Computed values

- TiRuRhZn (1 1 0) surface (P4mm, #99), d_slab = 4.3 Å: HSE06 (remark: doubtful) density of states N(E) averaged over approximately EF ± 0.2 eV 0.762 states/eV per atom
- TaRhGe (Pnma), (010) surface, 3.8 Å film: WC density of states N(E) averaged over approximately EF ± 0.2 eV 0.875 states/eV per atom